* (001) MnP-type PtSi surface, 12.0 Å thick film: r²SCAN (remark: doubtful: it includes the strain energy of another functional's geometry) surface energy 1.60 J/m²
* rock-salt LaAs [Fm-3m], Ca substituting for La, 12.5% Ca: revPBE+D3(BJ) density of states within about 0.4 eV of the Fermi level 0.311 states/eV per atom
* (101) Th$_2$Ag surface [I4/mcm, No. 140], 9.1 Å thick film: r²SCAN mean distance to the nearest neighbour 3.082 Å, distance between the film's outermost nuclei 7.312 Å, shortest distance between two atoms 2.831 Å
* willemite-II Si$_3$N$_4$, neutral V$_\text{N}$ defect, periodic cell with 28 atoms: B3LYP theoretical widest gap near the Fermi level 2.334 eV, theoretical gap between filled and empty levels 0.000 eV, net spin moment of the cell 1 μB, largest spin moment on one atom 0.101 μB [experimental value: undoped Si3N4 (amorphous): band gap = 5.0 eV (298 K)]